Computed values

Iron replacing tin in cassiterite (tin(IV) oxide) (charge -1, spin 5/2, about D2h symmetry, nucleus: Sn with 6 O at 2.04 to 2.09 Å, 3.16 Å from the atom with the most spin, mean of 2 alike) was studied in HSE06 (remark: the isotropic part lacks core polarization), where its principal ¹¹⁹Sn hyperfine coupling constant of smallest magnitude equals -9.05 MHz, its ¹¹⁹Sn hyperfine A-tensor eigenvalue with the second-largest absolute value equals -10.8 MHz and its largest-magnitude principal value of the ¹¹⁹Sn hyperfine tensor equals -13.0 MHz.